Simulation summary

formula & case & theory & remark & result \\
\hline
SrTiO3 (perovskite, 8 f.u. cell, 4 Ca in place of Sr) & one SQS realization, cell and positions fully optimized at 0 GPa, Pmm2, axes apc ≤ bpc ≤ cpc & r²SCAN+rVV10 & not checked against measurements; the perovskite cell's tilts and polarity may come from its cation order & average cation–anion–cation bond angle between linked octahedra 160.9 degrees \\
perovskite-structured LaInO3 & orthorhombic Pnma, fully relaxed, pseudocubic setting with a ≤ b ≤ c & r²SCAN+rVV10 & not checked against measurements & average cation–anion–cation bond angle between linked octahedra 144.0 degrees; maximum deviation from 90° of the angles between lattice vectors 2.1 degrees \\
perovskite CaGeO3 & stress-free, space group Pnma, pseudocubic axes a ≤ b ≤ c & r²SCAN+rVV10 & not checked against measurements & average cation–anion–cation bond angle between linked octahedra 157.1 degrees; maximum deviation from 90° of the angles between lattice vectors 0.3 degrees \\
perovskite SrTiO3 with 4 Ca for Sr in 8 formula units & one quasi-random cell, (001) film clamped to the lattice of SrMoO3, space group Pm, pseudocubic axes a ≤ b & r²SCAN+rVV10 & not checked against measurements; the perovskite cell's tilts and polarity may come from its cation order; for one orientation of the dopants & average cation–anion–cation bond angle between linked octahedra 160.0 degrees \\